r2SCAN gives Cs7I6 [R-3] a ρ of 3.41 g/cc, an E_compound − E_competing phases of 19 meV atom⁻¹ and a cohesive energy of 2.57 eV atom⁻¹.
r2SCAN+rVV10 predicts that V2BrCl3 [Pmmn] has a formation energy per atom of -1.58 eV atom⁻¹.
r2SCAN+rVV10 gives KNaCu2Te2 [P-3m1] a theoretical band gap Eg of 1.14 eV.
HSE06 gives trigonal ZrMo2O8 [P-3m1] a theoretical band gap Eg of 4.70 eV.
HSE06 predicts that LuTaO4 [I4_1/amd] has a theoretical lowest direct bandgap of 5.89 eV.
r2SCAN gives K2TcBr6 [Fm-3m] a maximum magnetic moment on an individual atom of 2.21 μB, a saturation magnetic polarisation Js of 0.00 T and a lowest energy among non-FM spin configurations, referenced to FM of -12 meV per magnetic atom.
HSE06 predicts that Ag2SiP2 [I-42d] has a volume of 18.4 Å³ per atom.
r2SCAN+rVV10 predicts that NaLi2AlF6 [P-1] has a formation energy per atom of -3.49 eV atom⁻¹.
an independent-particle absorption spectrum (r2SCAN, shifted to HSE06's gap) gives Hg7Ga11Ge7P25 [P1] (gap: HSE06, wavelength: 827, thickness: 500) a theoretical absorption onset relative to the band gap of 0.23 eV, a n(827 nm) of 3.61 and a double refraction for 827 nm light of 0.125.
r2SCAN gives La2OsC2 [Pnma] a formation energy per atom of -0.33 eV atom⁻¹.
r2SCAN+U gives Mn3HF5 [I41md] a ρ of 3.77 g/cc and an E_compound − E_competing phases of 24 meV atom⁻¹.
HSE06 under pressure (with r2SCAN+rVV10's cells and pressures) predicts that Rb2NaLiTe2 [P-4m2] has a HSE06 minimum direct gap deformation potential dE_g^dir/d ln V of -3.64 eV.